Within r2SCAN, Sr₂Pd₃CuGe₄ [P4̄m2] is found to have an interband ε2 at 0.5 eV of 60, an interband ε2 at 0.75 eV of 26, an interband ε2 at 1 eV of 14, an interband ε2 at 1.25 eV of 11, an interband ε2 at 1.5 eV of 10 and an interband ε2 at 2 eV of 9.4.
Within r2SCAN, La₂CoGeN [P2₁/m] (remark: metallic, and in good metals electrons carry most of the heat) is found to have a Pugh ratio (K/G) of 2.18, a compressional wave velocity of 4.37 km/s, a sound velocity vT (shear mode) of 2.33 km/s, an average speed of sound of 2.60 km/s, a θ_Debye of 281 K and a κL,min of 0.66 W/m·K.
Na2Pa2USe6 [C2/m] was studied in HSE06, where its calculated band-gap energy equals 0.00 eV.
C₁₁H₇Cl₂NS [P2₁] was studied in r²SCAN+rVV10, where its energy separation ΔE to the next valence band equals 0.00 eV.
Within r²SCAN+rVV10, NaAgSrBr4 [Imma] is found to have an average Bader charge of Na of 0.87 e, an average Bader charge of Ag of 0.52 e, an average Bader charge of Sr of 1.58 e and an average Bader charge of Br of -0.74 e.
Rh₃P₂ [P4̄m2] was studied in r2SCAN, where its unscreened Drude plasma frequency ħω_p equals 3.69 eV, its minimum principal-axis bare plasma energy ħω_p,min equals 3.47 eV, its absorptance averaged over the solar spectrum in the opaque limit equals 49 %, its visible transmittance T_vis at a film thickness of 10 nm equals 20 % and its mean interband ε″ (800–2500 nm) equals 26.
Sr₂InPuO₆ [P2₁/c] was studied in r2SCAN, where its saturation magnetisation μ_0M_s equals 0.24 T.
Within r²SCAN+rVV10, C₂₀H₁₃BrClN₃O [P1̄] is found to have an absolute value of the nuclear quadrupole coupling constant of bromine of 548 MHz, a position of the highest-frequency peak in the bromine NQR spectrum of 274 MHz, a principal component of the electric field gradient at the chlorine site of 34.6 ×10²¹ V/m², a Cl quadrupolar asymmetry parameter ηQ of 0.18, an absolute value of the nuclear quadrupole coupling constant of chlorine of 68.3 MHz and a position of the highest-frequency peak in the chlorine NQR spectrum of 34.3 MHz.